DFT results

Crystal	Symmetry	Case	Method	Calculated band-gap energy [eV]	experiment
Si5C2Ge3	R3m	at 6 GPa	HSE06 hybrid DFT	0.0	-
TiTaC<sub>2</sub>	P4/mmm	-	HSE06 hybrid DFT	0.0	-
MnBaCs<sub>2</sub>Br<sub>6</sub>	P-3m1	-	rSCAN	3.4	-
Ga<sub>2</sub>AgAsSe<sub>2</sub>	I-4m2	-	HSE06 hybrid DFT	0.9	-
NiCoGeSi	Pmn2<sub>1</sub>	-	MS-PBEl	0.0	-
ordered Ge<sub>1.5</sub>Si<sub>1.5</sub>C	Cm	-	AM05	0.0	-
CoPt3	I4/mmm	-	PBEsol+DMFT	0.0	-
LaAuCdSb2	P3m1	-	r2SCAN meta-GGA	0.2	-
IrRbSe<sub>2</sub>	R-3m	in the KIrSe<sub>2</sub> lattice	HSE06 hybrid DFT	2.0	-
Hf<sub>2</sub>S<sub>4</sub>BrCl<sub>3</sub>	P1	-	HISS	3.0	-
Ti4CoPd	Cmmm	-	r2SCAN meta-GGA	0.0	-
wurtzite CdS	P6<sub>3</sub>mc	-2% [0001] uniaxial strain	HSE06 hybrid DFT	2.2	unstrained CdS (P63mc): band gap = 2.4 eV (bulk)
K2PtS2	Cmc21	-	SCAN0	3.4	-
GaInPAs	P222<sub>1</sub>	-	GGA-PBEsol	0.3	-
MoPt2Ni	P4/mmm	-	HSE06 hybrid DFT	0.0	-
AuNaP<sub>2</sub>	Cm	-	HSE06 hybrid DFT	0.6	-